Simulation summary

formula	symmetry	system	method	DOS within ~0.2 eV of EF [states/eV per atom]
Ba2Mn2Rh2As3P	C2	at 1.5 GPa	PBEsol	0.561